Calculations on Ag2 As1 Ba1 Sb1 Sr1 (Imm2) with DFT-PBEsol yield a formation energy of -0.77 eV/atom. With PET-MAD-S 1.6 (machine-learned potential), we obtain for ordered Hf<sub>2.5</sub>Zr<sub>0.5</sub>Se<sub>4</sub> (P1) a formation energy of -1.40 eV/atom. Calculations on Br1 N1 Zn2 (Pna2<sub>1</sub>) with PET-OMAD-S (machine-learned potential) yield a formation energy of -0.46 eV/atom. With DFT-HSE06, we obtain for Ag1 Bi3 Te4 (I4/mmm) a formation energy of -0.11 eV/atom.